Calculated properties

Within r²SCAN, Ca₃Al₂As₄ [Pnnm, #58] is found to have a mean on site force constant (Ca) of 77 N/m, a mean on site force constant (Al) of 133 N/m and a mean on site force constant (As) of 122 N/m.
YMnAlO₅ [Pbam, #55] was studied in r2SCAN+U, where its mean on site force constant (Y) equals 233 N/m, its mean on site force constant (Mn) equals 506 N/m, its mean on site force constant (Al) equals 336 N/m and its mean on site force constant (O) equals 249 N/m.